DFT results

According to PBEsol ΔSCF on r2SCAN+rVV10 geometries, a C atom (in C5H13AlO; bonded to H, O and 2 C) of reacted AlMe2(OiPr) (inserted into a surface Si-O bond) on dried amorphous SiO2, with strained, exposed Si and 1.4 free OH per nm² (coverage 0.69 per nm²) (remark: not checked against measurements; one small patch, and a learned potential made the glass; the surface is metastable, as it has a lower form; other products may be lower) has a core-level C 1s binding-energy shift (relative to C bonded to H, O and 2 C in gaseous AlMe2(OiPr)) of 1.23 eV.
At the PBEsol ΔSCF on r2SCAN+rVV10 geometries level, a C atom (in C2H5; bonded to 3 H and C) of reacted ZnEt2 (split into C2H5Zn (on Ir) and C2H5 (on Ir)) on bare Ir(111) (coverage 0.98 per nm²) (remark: not checked against measurements; other products may be lower) shows a core-level C 1s binding-energy shift (relative to C bonded to 3 H and C in gaseous ZnEt2, after adding the adsorbate-free surface's work function) of -1.30 eV.
According to r2SCAN ΔSCF on r2SCAN+rVV10 geometries, a C atom (bonded to H, 2 C and Hf; one of 5 alike) of intact adsorbed HfCp(NMe2)3 on hydroxylated monoclinic HfO$_{2}$ (-111) facet with 2.3 terminal OH and 2.3 μ-OH groups per nm² (coverage 0.76 per nm²) (remark: not checked against measurements) has a core-level C 1s binding-energy shift (relative to C bonded to H, 2 C and Hf in gaseous HfCp(NMe2)3) of 0.07 eV, an initial-state part of the C 1s shift (relative to C bonded to H, 2 C and Hf in gaseous HfCp(NMe2)3) of 0.88 eV and a final-state (screening) part of the C 1s shift (relative to C bonded to H, 2 C and Hf in gaseous HfCp(NMe2)3) of -0.81 eV.
At the PBEsol ΔSCF on r2SCAN+rVV10 geometries level, a C atom (in CH3; bonded to 3 H, and to Si of the surface) of reacted AlMe3 (split into C2H6AlF (with F from the slab, with no bond to the surface) and CH3 (on Si)) on β-Si3N4(0001) with 6.0 F and 6.0 NH per nm² (coverage 0.67 per nm²) (remark: not checked against measurements; other products may be lower) shows a core-level C 1s binding-energy shift (relative to C bonded to 3 H and Al in gaseous AlMe3) of 0.25 eV.
According to RPBE ΔSCF on r2SCAN+rVV10 geometries, a C atom (bonded to O and Mo, and to 3 Mo of the surface; C-O 1.36 Å, C-Mo 2.51 Å, C-surface Mo 2.02 to 2.28 Å; one of 2 alike) of intact adsorbed Mo(CO)6 on clean (110) surface of molybdenum (coverage 0.89 per nm²) (remark: not checked against measurements; partly dissociated, with a bond stretched by over 18%) has a core-level C 1s binding-energy shift (relative to C bonded to O and Mo in gaseous hexacarbonylmolybdenum, after adding the adsorbate-free surface's work function) of -4.30 eV.
At the RPBE ΔSCF on r2SCAN+rVV10 geometries level, a C atom (in C12H10Mo; bonded to H, 2 C and Mo; one of 7 alike) of reacted Mo(C6H6)2 (split into C12H10Mo (on Ru) and 2 × H (on Ru)) on clean (0001) surface of ruthenium (coverage 0.99 per nm²) (remark: not checked against measurements; other products may be lower) shows a core-level C 1s binding-energy shift (relative to C bonded to H, 2 C and Mo in gaseous Mo(C6H6)2, after adding the adsorbate-free surface's work function) of -0.34 eV.
According to r2SCAN ΔSCF on r2SCAN+rVV10 geometries, a C atom (in C9H24HfN3; bonded to 2 H, N and C; one of 3 alike) of the adsorbed product of the step Si-H* + Hf(NEtMe)4 → Si-Hf(NEtMe)3* + HNEtMe on (111) face of silicon whose topmost atoms each carry a single hydrogen atom (coverage 0.87 per nm²) (remark: not checked against measurements; the product may have lower forms) has a core-level C 1s binding-energy shift (relative to C bonded to 2 H, N and C in gaseous Hf(NEtMe)4) of 0.06 eV, an initial-state part of the C 1s shift (relative to C bonded to 2 H, N and C in gaseous Hf(NEtMe)4) of 1.10 eV and a final-state (screening) part of the C 1s shift (relative to C bonded to 2 H, N and C in gaseous Hf(NEtMe)4) of -1.04 eV.
According to PBEsol ΔSCF on r2SCAN+rVV10 geometries, a C atom (bonded to 3 H and Al) of intact adsorbed AlMe3 on clean (111) surface of rhodium (coverage 1.01 per nm²) (remark: not checked against measurements) has a core-level C 1s binding-energy shift (relative to C bonded to 3 H and Al in gaseous AlMe3, after adding the adsorbate-free surface's work function) of -0.98 eV.
According to r2SCAN ΔSCF on r2SCAN+rVV10 geometries, a C atom (in C2H5; bonded to 2 H and C, and to Si of the surface) of reacted AlEt3 (split into C4H10Al (on Ni) and C2H5 (on Si)) on bare NiSi(010), in the setting Pnma, whose b is the shortest axis (coverage 0.89 per nm²) (remark: not checked against measurements; the thin slab distorts; the surface is metastable, as it has a lower form; other products may be lower) has a core-level C 1s binding-energy shift (relative to C bonded to 2 H, C and Al in gaseous AlEt3, after adding the adsorbate-free surface's work function) of -0.83 eV, an initial-state part of the C 1s shift (relative to C bonded to 2 H, C and Al in gaseous AlEt3, after adding the adsorbate-free surface's work function) of 1.49 eV and a final-state (screening) part of the C 1s shift (relative to C bonded to 2 H, C and Al in gaseous AlEt3, after adding the adsorbate-free surface's work function) of -2.32 eV.
According to PBEsol ΔSCF on r2SCAN+rVV10 geometries, a C atom (bonded to H, 2 C and Mg; C-C 1.40 to 1.45 Å, C-Mg 2.50 Å) of intact adsorbed MgCp2 on pristine α-Al$_{2}$O$_{3}$(0001) (coverage 0.73 per nm²) (remark: not checked against measurements; partly dissociated, with a bond stretched by over 18%) has a core-level C 1s binding-energy shift (relative to C bonded to H, 2 C and Mg in gaseous MgCp2) of -1.13 eV.
According to RPBE ΔSCF on r2SCAN+rVV10 geometries, a C atom (in CH3; bonded to 3 H, and to 2 Ru of the surface) of reacted SiMe3(NHSiMe3) (split into C5H16NSi2 (on Ru) and CH3 (on Ru)) on bare RuAl(110) surface (coverage 1.00 per nm²) (remark: not checked against measurements; other products may be lower) has a core-level C 1s binding-energy shift (relative to C bonded to 3 H and Si in gaseous SiMe3(NHSiMe3), after adding the adsorbate-free surface's work function) of -1.10 eV.
At the r2SCAN ΔSCF on r2SCAN+rVV10 geometries level, a C atom (in C8H10O2Ru; bonded to 3 H and C; one of 2 alike) of the adsorbed product of the step Ru(dmbd)(CO)3 → Ru(dmbd)(CO)2* + CO* (dmbd = 2,3-dimethylbutadiene) on bare Al(111) (coverage 0.91 per nm²) (remark: not checked against measurements; the product may have lower forms) shows a core-level C 1s binding-energy shift (relative to C bonded to 3 H and C in gaseous Ru(dmbd)(CO)3, after adding the adsorbate-free surface's work function) of -1.69 eV, an initial-state part of the C 1s shift (relative to C bonded to 3 H and C in gaseous Ru(dmbd)(CO)3, after adding the adsorbate-free surface's work function) of 0.33 eV and a final-state (screening) part of the C 1s shift (relative to C bonded to 3 H and C in gaseous Ru(dmbd)(CO)3, after adding the adsorbate-free surface's work function) of -2.02 eV.